Compound  Symmetry  Case  Functional  Median heat-carrier MFP [nm]  Median speed of heat-carrying phonons [km s⁻¹]  Median relaxation time of heat-carrying phonons [ps]
monoclinic CoGe  C2/m  at 300 K  r²SCAN  22  2.9  6.0
trigonal MgNiCoF6  P-31c  at 300 kelvin  r2SCAN+U  30  3.2  8.8
Mn2RhSe4  Cm  at 600 K  r²SCAN  5.5  1.9  2.7
rhombohedral Ba8SrSb6  R-3  at 600 kelvin  r2SCAN+rVV10  15  1.7  8.4
orthorhombic Pd3S  Cmcm  at 300 kelvin  r²SCAN  15  2.0  6.0
monoclinic La2GeS5  P21/c  at 600 kelvin  r²SCAN  18  2.4  5.8
monoclinic AgSnO(PO4)  C2/c  at 600 kelvin  r²SCAN  1.8  2.1  0.88
trigonal Mg2Al2Te2Se3  P-3m1  at 300 kelvin  r2SCAN+rVV10  25  2.0  12
monoclinic ZnSeF  C2  at 300 kelvin  r²SCAN  27  1.8  13
monoclinic ErMoO4F  P21/c  at 300 kelvin  r²SCAN  27  2.4  9.8
CrB-type tungsten monoboride  -  at 300 kelvin  r²SCAN  82  2.9  29
tetragonal MgInVO4  P4122  at 300 kelvin  r2SCAN+U  120  3.5  29
rhombohedral CsLaS2  R-3m  at 300 kelvin  r2SCAN+rVV10  19  2.0  12
trigonal Mg2VO3  P-3m1  at 300 kelvin  r2SCAN+U  27  4.3  7.5
tetragonal RuSbO4  I41md  at 300 kelvin  r²SCAN  110  3.8  25
CuIn5S8  C2  at 300 K  r²SCAN  100  2.1  45